[r2SCAN+rVV10] Si(100)-(2×1), with one NH2 and one H on each dimer, and every NH2 on the same side of the row, etch step (*Si)2(*SiH)Si(NH2) + HCl(g) → (*Si)2SiCl(NH2) + *SiH2 (HCl breaking the Si-Si dimer bond), 1.18 nm² cell (remark: its k-points omit Γ, so the gap may be too wide): computed gap between the highest occupied and lowest unoccupied levels of the thin slab before reaction, including surface states = 1.52 eV, computed electronic band gap of the thin slab in the transition structure, with surface states included = 1.61 eV, computed post-reaction thin-slab bandgap (products adsorbed, surface states included) = 1.61 eV
[HSE06-D3(BJ)//r2SCAN+rVV10] amorphous SiO2 with a surface Si-CH3 density of 4.1 nm⁻², etch step (*O)3Si(CH3) + HCl(g) → (*O)2SiCl(CH3) + *OH (HCl breaking the Si-O back bond), Si site, reactant r(Si-O) = 1.61, 1.64, 1.66 Å and r(Si-C) = 1.84 Å, rupture of the 1.66 Å bond, A_cell = 1.45 nm² (remark: one patch of a glass that a learned potential made; one site of one small amorphous model): computed gap between the highest occupied and lowest unoccupied levels of the thin slab before reaction, including surface states = 6.96 eV, slab valence band maximum (VBM) including surface states, relative to vacuum, before reaction = -7.94 eV, E_LUMO (slab, before reaction, vs. vacuum) = -0.98 eV, computed electronic band gap of the thin slab in the transition structure, with surface states included = 6.31 eV